Simulation summary

Within HSE06@PBE, ordered InSe₀.₅S₀.₅ (Pm) (Pm ordering, 56% unlike pairs) is found to have a theoretical E_gap of 1.19 eV.